Calculated properties

Compound; Space group; Case; Functional; Remark; net magnetization [μB per atom]; measured
OsInO4; P21/c; -; HSE; -; 0.17; -
Mo3PdSe8; R-3; -; PBEsol+SOC; -; 0.30; -
ZnMnF6; R-3; -; PBEsol+U+SOC; -; 0.37; saturation moment per atom = 0.359 μB (LiSbF6 type, 4.2 K, magnetization vs 1/H)
TaCoNiCu; Pmmm; on the lattice of TaRuNiCu; r2SCAN+rVV10; -; 0.00; -
MnGa4; Im-3m; 4 GPa; DFT-LDA; -; 0.00; -
TiIrAg2; P4/mmm; -; rMS-RPBEl; -; 0.20; -
GdSiO; C2/m; +2% strain along the [11-20] axis, no transverse cell relaxation; r²SCAN; -; 0.00; -
LaTi2Ga2; I4/mmm; -; rVV10; -; 0.35; -
VWSe2Te2; P3m1; -; rVV10; -; 0.15; -
Fe6Co2NiPd3; C2/m; -; r²SCAN; doubtful: it relaxed to a cell whose proportions differ from the given one's by over 8%; 1.97; -
MoNbAl6; C2/m; -; GGA-PBEsol; -; 0.05; -
Ir2CoGa; P4/mmm; -; OFR2; not the ground state; 0.37; -